Simulation summary

| Formula | Space group | Theory | Remark | Result |
|---|---|---|---|---|
| InAuHf | F-43m, No. 216 | PBEsol | - | hole mass (harmonic mean over directions) 0.539 m_e; shear modulus (Hill average) 57.92 GPa; Young's modulus (Hill average) 150.7 GPa; elastic constant C11 185.8 GPa; elastic constant C12 96.62 GPa |
| HgCd5Te6 | P31m, No. 157 | r²SCAN | - | hole mass (harmonic mean over directions) 0.203 m_e |
| BiSb3Se2Te4 | Pm, No. 6 | r²SCAN+D3(BJ) | doubtful: the gap is so narrow that the bands may be inverted | hole mass (harmonic mean over directions) 0.120 m_e |
| NbTaAg2Cs4Se8 | F222, No. 22 | HSE06 | - | hole mass (harmonic mean over directions) 1.376 m_e; highest zone-centre vibration of the computed cell 321.2 cm⁻¹; energy of mixing from Cs2AgNbSe4 and Cs2AgTaSe4 in the Fddd structure 0.025 meV/atom |